| formula | system | functional | remark | result |
|---|---|---|---|---|
| hydroxylated monoclinic HfO2(-111), with 2.3 terminal OH and 2.3 bridging OH per nm² | reaction O-H* + Ta(NMe2)5 → O-Ta(NMe2)4* + HNMe2 (first ligand exchange), 1.31 nm² cell | rev-vdW-DF2//r²SCAN+rVV10 | r2SCAN+rVV10 missed its lab check on barriers; a barrierless path may exist; the path ends above the lowest product, and the step's own rise may be far lower | max(Ej − Ei) over all states i and later states j of the reaction path, including the desorbed state 0.74 eV |
| adsorbed Ru(acac)2(CO)2 → adsorbed Ru(acac)(CO)2 + adsorbed acac on Ru(10-15) pre-covered by CH3 at 4.1 nm⁻² | 1.69 nm² cell, acac: acetylacetonate | r²SCAN+rVV10//rev-vdW-DF2 | the same calculation in rev-vdW-DF2 missed its lab check on clean surfaces' barriers; any barrier to entering the layer is left out; DFT didn't follow the whole path | transition-state energy referenced to the vapor-phase reactant -2.69 eV |